Calculated properties

crystal  symmetry  case  method  remark  result
α-Al2O3  R-3c  Ge on Al's site next to Zn on Al's site, charge +1, spin 1/2, about C1 symmetry, nucleus: Zn with 6 O at 1.92 to 2.18 Å, part of the defect, 2.08 Å from the atom with the most spin  hybrid DFT (HSE06)  the isotropic part lacks core polarization  principal ⁶⁷Zn hyperfine value (smallest in size) -52.0 MHz; principal ⁶⁷Zn hyperfine value (middle in size) -53.6 MHz; principal ⁶⁷Zn hyperfine value (largest in size) -109 MHz
β-Si3N4(0001) with 6.0 OH and 6.0 NH per nm²  -  C atom (bonded to 3 H and Al; one of 2 alike) of intact adsorbed AlMe2(OiPr), coverage 0.67 per nm²  r2SCAN on r2SCAN+rVV10 geometries  the surface is metastable, as it has a lower form  Bader charge of C (ground state) -0.71 e; Bader charge of C (with the core hole, counting its charge) -1.38 e; adsorbate's gain of Bader electrons with the core hole (which overstates the charge transfer) 0.07; range of the initial-state C 1s shifts over the like atoms (highest less lowest) 0.09 eV
m-HfO2  -  Fe in an interstitial position, net spin 4 μB at charge +2 and 3 μB at charge +1  HSE06 + one-dimensional multiphonon theory  other routes probably dominate; depends on where the coupling is taken; such values missed their lab check badly, and real capture can be far faster  direct multiphonon capture cross-section at 300 K (electron capture at charge +2) 3.3e-22 cm²; direct multiphonon capture cross-section at 150 K (electron capture at charge +2) 1.3e-22 cm²; direct multiphonon capture cross-section at 450 K (electron capture at charge +2) 1.3e-21 cm²; direct multiphonon capture coefficient at 300 K (electron capture at charge +2) 3.1e-15 cm³/s; activation energy of the capture cross-section near 300 K (electron capture at charge +2) 0.07 eV
a-InGaZnO4:H_i  -  mean over samples  HISS + transition-state theory with r2SCAN prefactors  a learned potential made the glass; the activation energy is too high, to judge by measurements  log10 of the defect's diffusivity in cm²/s (at 100 °C, Fermi level at the conduction band minimum, with trapping at charge -1) -20.3
OH⁻ attack on a SiF3-NHSi(CH3)3 cluster representing SiCN with Si–N bond rupture in aqueous medium  -  3 further explicit waters, etchant at 1 mol/L, associative path  ωB97M-V/C-PCM//B3LYP-D4  this method missed its lab check  Gibbs energy of the fourth transition state relative to the separated reactants (Si-N breaks, 25 °C) -30.7 kJ/mol; Gibbs energy of the product complex relative to the separated reactants (25 °C) -91.2 kJ/mol
the transition state of the gas-phase ligand exchange SiH(N(CH3)2)3 + Al(CH3)3 → SiH(CH3)(N(CH3)2)2 + Al(N(CH3)2)(CH3)2  -  singlet path  ωB97X-D3(BJ)  -  Al-N distance (forming bond) 1.85 Å; Al-N Mayer bond order (forming bond) 0.78
α-quartz SiO2  P3221  Ga on Si's site next to S on O's site, in its lowest form at each charge  DD-r2SCAN  not checked against measurements  relaxation volume (charge 0) 24.3 Å³
AlCl2I(a) → AlCl2(a) + I(a) on the Al-terminated (10-11) face of Ni2Al3  -  -  optB88-vdW//rev-vdW-DF2  the same calculation in rev-vdW-DF2 missed its lab check  activation barrier from the adsorbed reactant 0.28 eV; energy of the transition state relative to the gas-phase reactant -2.51 eV
transformation of NH2OH plus SiH(OH)3 into Si(OH)3(ONH2) plus H2 under aqueous conditions  -  undissociated molecules at 1 mol/L in pure water, no explicit solvent  PBE0-D3(BJ)/SMD//B3LYP-D4  checked against only a few measurements  Gibbs energy of reaction at 25 °C -66.3 kJ/mol
HCOOH(ads) → CHOH(ads) + O(ads) on Ru(10-15) with 0.6 nm⁻² of preadsorbed para-cymene  -  1.69 nm² cell, cymene: p-cymene  rev-vdW-DF2  the barrier may be far too high, as the path may not begin at the reactant's lowest pose; the search may have missed a lower arrangement of the layer  O-C distance in the transition state (breaking bond) 1.91 Å; magnitude of the transition state's imaginary frequency (rigid slab) 298 cm-1; net Bader charge on the adsorbate in the transition state -0.71 e; zero-point correction to the forward barrier -0.05 eV
gaseous TiCl4(thf)  -  name: tetrachloro(tetrahydrofuran)titanium  ωB97M-V//ωB97X-D3(BJ)  -  Cl 3p share of the orbital emptied by vertical ionization 97 %; root-mean-square radius of the orbital emptied by vertical ionization 2.1 Å
TaSi2  P6222  freestanding NW (wire axis ∥ [10-10], D = 0.97 nm), 42 atoms per repeat, as Ta14Si28, 300 K, current along the wire  DFT (r2SCAN)  not checked against measurements; partly reconstructed from the ideal cut  ballistic conductance 3.06 G₀; ballistic conductance per cross-sectional area 0.324 ×10¹⁵ S/m²; ratio to the bulk's ballistic conductance per area 0.911; ratio to the bulk's conductivity (at the same constant relaxation time) 0.491